At the DFT-r2SCAN level, an O atom (bonded to 2 In and 1 Zn; 2.51 Å from the defect) at interstitial H (charge -1; as H on metal; nearest metals In at 1.9 Å, Zn at 1.9 Å, In at 2.3 Å, Ga at 3.1 Å and In at 3.3 Å) in low-density amorphous InGaZnO₄ (4.75 g/cm³) (remark: not checked against measurements; a learned potential made the glass; usually not the lowest form at this charge; includes a lasting rearrangement of the glass; without the cell's charged background, about 0.2 eV higher per unit of positive charge; with the core hole its sign may differ) shows an O 1s binding energy shift without final-state effects, relative to the O average in the defect-free film of -0.70 eV and an O 1s binding energy shift in the initial-state approximation, relative to the same atom without the defect of -0.36 eV.